Task: estimate the r2SCAN+rVV10 result for glassy Si$_{0.63}$B$_{0.19}$P$_{0.1}$La$_{0.08}$O$_{1.915}$ (remark: a learned potential made the glass).
Answer: c$_v$ (harmonic, 500 K) 0.873 J/g·K and c$_v$ (harmonic, 600 K) 0.933 J/g·K

Q: What does r2SCAN+rVV10 give for glassy Zr$_{0.37}$La$_{0.31}$Al$_{0.25}$Nb$_{0.07}$O$_{1.755}$ (remark: a learned potential made the glass)?
A: The c$_v$ (harmonic, 500 K) is 0.519 J/g·K and the c$_v$ (harmonic, 600 K) is 0.536 J/g·K.

Q: What does r2SCAN+rVV10 give for glassy Si–N–H (56 at.% Si, 15 at.% N and 29 at.% H, 2.368 g/cm3) (remark: a learned potential made the glass)?
A: The c$_v$ (harmonic, 500 K) is 1.04 J/g·K and the c$_v$ (harmonic, 600 K) is 1.11 J/g·K.

Task: estimate the r2SCAN+rVV10 result for glassy Ge$_5$Se$_{31}$Te$_{64}$ (remark: a learned potential made the glass).
Answer: c$_v$ (harmonic, 500 K) 0.225 J/g·K and c$_v$ (harmonic, 600 K) 0.226 J/g·K

Q: What does r2SCAN+rVV10 give for glassy In$_{0.79}$Mg$_{0.21}$O$_{1.395}$ (remark: a learned potential made the glass)?
A: The c$_v$ (harmonic, 100 K) is 0.173 J/g·K, the c$_v$ (harmonic, 150 K) is 0.257 J/g·K, the c$_v$ (harmonic, 200 K) is 0.321 J/g·K, the c$_v$ (harmonic, 250 K) is 0.368 J/g·K, the c$_v$ (harmonic, 300 K) is 0.400 J/g·K and the c$_v$ (harmonic, 400 K) is 0.440 J/g·K.

Task: estimate the r2SCAN+rVV10 result for amorphous Si89B6Al5 oxynitride with 45% N (remark: a learned potential made the glass).
Answer: c$_v$ (harmonic, 500 K) 0.976 J/g·K and c$_v$ (harmonic, 600 K) 1.05 J/g·K

Task: estimate the r2SCAN result for non-crystalline Co$_{13}$Fe$_{67}$Ta$_{20}$ (remark: a learned potential made the glass; some cells are partly ordered).
Answer: c$_v$ (harmonic, 500 K) 0.300 J/g·K and c$_v$ (harmonic, 600 K) 0.303 J/g·K

Q: What does r2SCAN+rVV10 give for glassy Pb$_{0.38}$Nb$_{0.32}$Bi$_{0.3}$O$_{1.63}$ (remark: a learned potential made the glass)?
A: The c$_v$ (harmonic, 100 K) is 0.148 J/g·K, the c$_v$ (harmonic, 150 K) is 0.195 J/g·K, the c$_v$ (harmonic, 200 K) is 0.229 J/g·K, the c$_v$ (harmonic, 250 K) is 0.254 J/g·K, the c$_v$ (harmonic, 300 K) is 0.271 J/g·K and the c$_v$ (harmonic, 400 K) is 0.293 J/g·K.

Q: What does r2SCAN give for glassy Fe$_{18}$N$_7$P$_{11}$W$_{64}$ (remark: a learned potential made the glass; some cells are partly ordered)?
A: The c$_v$ (harmonic, 500 K) is 0.182 J/g·K and the c$_v$ (harmonic, 600 K) is 0.184 J/g·K.

Q: What does r2SCAN+rVV10 give for amorphous In72Ga12Sn9Zn7 oxide (remark: a learned potential made the glass)?
A: The c$_v$ (harmonic, 100 K) is 0.172 J/g·K, the c$_v$ (harmonic, 150 K) is 0.248 J/g·K, the c$_v$ (harmonic, 200 K) is 0.306 J/g·K, the c$_v$ (harmonic, 250 K) is 0.348 J/g·K, the c$_v$ (harmonic, 300 K) is 0.378 J/g·K and the c$_v$ (harmonic, 400 K) is 0.415 J/g·K.

Q: What does r2SCAN+rVV10 give for amorphous Si72Ca17Y11 oxynitride with 39% N (remark: a learned potential made the glass)?
A: The c$_v$ (harmonic, 500 K) is 0.843 J/g·K and the c$_v$ (harmonic, 600 K) is 0.893 J/g·K.

Task: estimate the r2SCAN+rVV10 result for glassy Al$_{0.55}$Hf$_{0.18}$La$_{0.16}$Ti$_{0.11}$O$_{1.645}$ (remark: a learned potential made the glass).
Answer: c$_v$ (harmonic, 100 K) 0.168 J/g·K, c$_v$ (harmonic, 150 K) 0.266 J/g·K, c$_v$ (harmonic, 200 K) 0.348 J/g·K, c$_v$ (harmonic, 250 K) 0.412 J/g·K, c$_v$ (harmonic, 300 K) 0.461 J/g·K and c$_v$ (harmonic, 400 K) 0.527 J/g·K

Q: What does r2SCAN give for non-crystalline Ta$_{0.5}$Al$_{0.5}$ (remark: a learned potential made the glass; some cells are partly ordered)?
A: The c$_v$ (harmonic, 100 K) is 0.131 J/g·K, the c$_v$ (harmonic, 150 K) is 0.172 J/g·K, the c$_v$ (harmonic, 200 K) is 0.195 J/g·K, the c$_v$ (harmonic, 250 K) is 0.209 J/g·K, the c$_v$ (harmonic, 300 K) is 0.217 J/g·K and the c$_v$ (harmonic, 400 K) is 0.226 J/g·K.

Task: estimate the r2SCAN+rVV10 result for glassy Pb$_{0.4}$Bi$_{0.35}$Ga$_{0.25}$O$_{1.3}$ (remark: a learned potential made the glass).
Answer: c$_v$ (harmonic, 500 K) 0.274 J/g·K and c$_v$ (harmonic, 600 K) 0.280 J/g·K

Task: estimate the r2SCAN+rVV10 result for glassy Ge$_{30}$Sb$_{36}$Te$_{34}$ (remark: a learned potential made the glass).
Answer: c$_v$ (harmonic, 100 K) 0.179 J/g·K, c$_v$ (harmonic, 150 K) 0.203 J/g·K, c$_v$ (harmonic, 200 K) 0.213 J/g·K, c$_v$ (harmonic, 250 K) 0.219 J/g·K, c$_v$ (harmonic, 300 K) 0.222 J/g·K and c$_v$ (harmonic, 400 K) 0.225 J/g·K

Q: What does r2SCAN+rVV10 give for glassy In$_{0.74}$W$_{0.18}$Zn$_{0.08}$O$_{1.73}$ (remark: a learned potential made the glass)?
A: The c$_v$ (harmonic, 100 K) is 0.164 J/g·K, the c$_v$ (harmonic, 150 K) is 0.233 J/g·K, the c$_v$ (harmonic, 200 K) is 0.285 J/g·K, the c$_v$ (harmonic, 250 K) is 0.323 J/g·K, the c$_v$ (harmonic, 300 K) is 0.351 J/g·K and the c$_v$ (harmonic, 400 K) is 0.386 J/g·K.